With r2SCAN meta-GGA, we obtain for Ga₅IrTi₃ in P6̄2m, #189 (same cell size and shape as Zr₃IrGa₅) a nearest-neighbor distance averaged over all atoms of 2.583 Å and an average nearest-neighbor distance at the 15-coordinate Ti site of 3.123 Å. Calculations on HfWS2Se2 in C2/m (on the lattice of HfTiS2Se2) with r2SCAN+rVV10 yield a nearest-neighbor distance averaged over all atoms of 2.512 Å and an average nearest-neighbor distance at the 6-coordinate W site of 2.539 Å. With r2SCAN meta-GGA, we obtain for LaHSe₂ in P2₁/m, #11 (same cell size and shape as LaHS₂) a nearest-neighbor distance averaged over all atoms of 2.168 Å and a Se-site bond distance averaged over the first neighbor shell of 2.625 Å. With r2SCAN meta-GGA, we obtain for ScSbO4 in Cmmm (+1.6% uniaxial strain along [010], other dimensions held) a nearest-neighbor distance averaged over all atoms of 2.000 Å, a shortest Sb–neighbor distance in the first coordination shell of 1.951 Å and a maximum first-shell Sb–neighbour separation r_max of 2.037 Å. Calculations on ordered Zn₁.₅Cd₀.₅OS in C2, #5 (+3% biaxial (001) strain at constant perpendicular cell length) with r2SCAN meta-GGA yield a nearest-neighbor distance averaged over all atoms of 2.139 Å, a shortest Cd–neighbor distance in the first coordination shell of 2.258 Å and a maximum first-shell Cd–neighbour separation r_max of 2.547 Å. Calculations on CsRbK2Br4 in P2/m (on the lattice of CsRbK2Cl4) with r2SCAN meta-GGA yield a nearest-neighbor distance averaged over all atoms of 3.211 Å and an average nearest-neighbor distance at the 6-coordinate Br site of 3.281 Å. Calculations on ordered In₀.₅Ga₀.₁₂₅Al₀.₃₇₅As in P4̄m2, #115 (same cell size and shape as In₄GaAl₃Sb₈) with r2SCAN meta-GGA yield a nearest-neighbor distance averaged over all atoms of 2.720 Å and an average nearest-neighbor distance at the 4-coordinate As site of 2.754 Å. With r2SCAN meta-GGA, we obtain for magnesium gallium selenide in P4̄2m, #111 (same cell size and shape as MgAl₂Se₄) a nearest-neighbor distance averaged over all atoms of 2.447 Å and an average nearest-neighbor distance at the 4-coordinate Ga site of 2.428 Å. With r2SCAN meta-GGA, we obtain for CdRb₂GeS₄ in I4̄, #82 (same cell size and shape as K₂CdGeS₄) a nearest-neighbor distance averaged over all atoms of 2.511 Å and a Rb-site bond distance averaged over the first neighbor shell of 3.381 Å. Calculations on TiMoS2Te2 in P3m1 (+3% shear strain between [11-20] and [0001]) with r2SCAN+D3(BJ) yield a nearest-neighbor distance averaged over all atoms of 2.523 Å, a shortest Mo–neighbor distance in the first coordination shell of 2.444 Å and a maximum first-shell Mo–neighbour separation r_max of 2.721 Å. Calculations on InCuSb in P4/nmm, #129 (same cell size and shape as AuInSb) with r2SCAN meta-GGA yield a nearest-neighbor distance averaged over all atoms of 2.893 Å and an average nearest-neighbor distance at the 8-coordinate Cu site of 2.901 Å. With HSE06 hybrid DFT, we obtain for Lu₂C₃N₆ in R3̄c, #167 (same cell size and shape as Sc₂C₃N₆) a nearest-neighbor distance averaged over all atoms of 1.392 Å and an average nearest-neighbor distance at the 6-coordinate Lu site of 2.238 Å.